DFT results

With harmonic transition-state theory on RPBE//rev-vdW-DF2, we obtain for the reaction MoCp(CO)2* → MoCp(CO)* + CO* on Mo(110) (remark: close to its periodic image, so may depend on the cell's size) a base-10 logarithm of the per-site reverse rate constant in s⁻¹ at 300 °C and unit coverages of 13.1. With harmonic transition-state theory on RPBE//rev-vdW-DF2, we obtain for bond cleavage in Mo(CO)5* yielding Mo(CO)4* and CO* on a hexagonal MoSi2(10-11) surface terminated by Si atoms a base-10 logarithm of the per-site reverse rate constant in s⁻¹ at 300 °C and unit coverages of 0.2. With harmonic transition-state theory on optB88-vdW//rev-vdW-DF2, we obtain for SiH$_3$N(C(CH$_3$)(NCH$_3$))(CH$_3$)* → Me-amd* + SiH$_3$* on the Ru(0001) surface (Me-amd: N,N'-dimethylacetamidinate) (remark: the same calculation in rev-vdW-DF2 missed its lab check on barriers; it probably has a faster way to split; only an estimate, as no saddle converged; a reactant or product has no intact minimum) a base-10 logarithm of the per-site reverse rate constant in s⁻¹ at 300 °C and unit coverages of 1.4. With harmonic transition-state theory on RPBE//rev-vdW-DF2, we obtain for the elementary step SiBr$_2$Cl$_2$* → SiBrCl$_2$* + Br* over the silicon-terminated (021) facet of C49-phase TiSi$_2$ (axis convention a < c < b) (remark: the saddle is mainly another motion than the bond's breaking) a base-10 logarithm of the per-site reverse rate constant in s⁻¹ at 300 °C and unit coverages of -2.5 and a log10 of the reaction probability per gas-surface collision at 300 °C of -15.0.